First-principles data

According to RPBE + transition-state theory with r2SCAN vibrations, orthorhombic Al6Re (Cmcm) (stoichiometric crystal) (remark: the same calculation in r2SCAN missed its lab check on diffusion in compounds; a lower path may exist) has an E_a(Re, ∥ c, 300 °C) for net transport, non-tracer of 4.33 eV, a log₁₀(D_c / cm² s⁻¹) for net Re transport at 100 °C (non-tracer) of -56.4, a log₁₀(D_c / cm² s⁻¹) for net Re transport at 300 °C (non-tracer) of -36.0 and a log₁₀(D_c / cm² s⁻¹) for net Re transport at 400 °C (non-tracer) of -30.4.